Compound & Space group & Method & Electronic density of states near the Fermi level (within about 0.2 eV) [states/eV per atom] \\
\hline
Ba2Ag3In & Cm, No. 8 & OFR2 & 0.627 \\